Computed values

5-layer stack of GaS in AbbA CaaC AbbA CaaC AbbA stacking, site order: bottom to top, uppercase = anion by optB86b-vdW (remark: not checked against measurements) → unit-cell parameter frozen at the single-layer value 3.592 angstrom, layer-layer binding energy per vdW interface 19.28 meV/Å², electrostatic potential step Δφ across the slab (vacuum above minus below) 0.0 mV, vertical 2D polarization (up is positive) 0.000 pC/m